Computed values

With hybrid DFT (HSE06), we obtain for the (10-2) surface of cesium lanthanum sulfate (space group P2₁/c) (top layer O, then O, O and SO, from the bulk band edges) an ionization potential of 8.68 eV.